DFT results

According to GGA-PBE, GeBi<sub>2</sub>Se<sub>2</sub>Te<sub>2</sub> [Imm2] (at 2 GPa) has a volume per atom of 31.0 Å³ per atom.
According to DFT-LDA, ordered Ga<sub>0.25</sub>Al<sub>0.75</sub>N [Cc] (remark: doubtful) has a conduction-band effective mass of 0.37 m0.
According to DFT-LDA, Co<sub>2</sub>Ag<sub>2</sub>AlP (cobalt silver aluminum phosphide) [P3m1] has a N(E) within ~0.2 eV of E<sub>F</sub> of 0.692 states/eV per atom.
According to GGA-PBEsol, ordered Ge<sub>0.5</sub>Si<sub>0.5</sub>O<sub>2</sub> [P-42<sub>1</sub>m] (+1.2% biaxial strain in the (001) plane) has a calculated band gap of 2.83 eV.